compound	symmetry	functional	interband imaginary permittivity ε″ at 3 eV	interband imaginary permittivity ε″ at 5 eV
In$_2$NbTi$_3$N$_2$	P3m1	r²SCAN	14	11
Ga$_4$Pd$_4$Sr$_3$	I-43m	r²SCAN	7.1	5.9